Simulation summary

formula & space group & theory & result \\
\hline
Au2ThCl6 & Ibam & r2SCAN+rVV10 & mass per unit volume 5.54 g/cc; energy relative to competing phases 105 meV per atom; E$_{coh}$ 3.91 eV atom⁻¹ \\
Ag$_{2}$CdPbS$_{4}$ & Pc & r2SCAN+rVV10 & calculated VBM–CBM gap 0.00 eV \\